In3BP2As2 in R3m / DFT (PBE) / θD from elastic constants 273.7 K
ordered Ge0.25Si0.75 in R-3m / DFT-LDA / θD from elastic constants 524.1 K
ordered Ta0.5Nb0.5C in P-3m1 / DFT (PBEsol) / θD from elastic constants 586.0 K
ordered Mg0.5Zn0.5O in Cmmm / DFT (PBE) / θD from elastic constants 432.0 K
ordered Cd0.25Zn0.75S0.25Se0.75 in R3m / DFT-LDA / θD from elastic constants 263.3 K
B6N5P in Cm / SevenNet-l3i5 (machine-learned potential) / θD from elastic constants 1326 K
barium metasilicate in Amm2 / DFT (PBEsol) / θD from elastic constants 448.2 K
Li2PbO2 in C2/c / WC / θD from elastic constants 199.3 K
ordered In0.5Ga0.5AlO3 in P-3m1 / DFT (PBEsol) / θD from elastic constants 633.9 K
ordered ScIn0.5Ga0.5S3 in R3 / vdW-DF-cx / θD from elastic constants 328.7 K
ScGa2AlO6 in Cm / DFT-LDA / θD from elastic constants 595.4 K
NiCu2Hg in P4/mmm / DFT-LDA / θD from elastic constants 321.8 K
ordered Sn0.5Ge0.5 in Pmma / GFN1-xTB (tight binding) / θD from elastic constants 212.3 K
ordered GaP0.25As0.5Sb0.25 in Pm / DFT (PBEsol) / θD from elastic constants 320.0 K
In3Ga2AlSb6 in C222 / DFT (PBEsol) / θD from elastic constants 220.7 K
ordered CuIn0.5Al0.5O2 in C2/m / DFT (PBEsol) / θD from elastic constants 449.3 K
NbP in P63/mmc, started as NiAs type / PET-MAD-S 1.6 (machine-learned potential) / θD from elastic constants 547.0 K
AgNaO in P4/mmm / DFT (PBEsol) / θD from elastic constants 341.0 K
ordered Ga0.25Al0.75As0.75Sb0.25 in R3m / DFT (PBEsol) / θD from elastic constants 334.0 K
Ga2InN3 in Immm / DFT (PBEsol) / θD from elastic constants 593.2 K
pirquitasite (AZTS) in I-4 / SevenNet-0 (machine-learned potential) / θD from elastic constants 202.2 K
PrTl3 in Pm-3m / DFT (PBE) (remark: not the ground state) / θD from elastic constants 155.2 K
Cs2Te3 in Cmc21 / r2SCAN meta-GGA / θD from elastic constants 109.6 K
In2GaN3 in Cm / DFT (PBE) / θD from elastic constants 430.4 K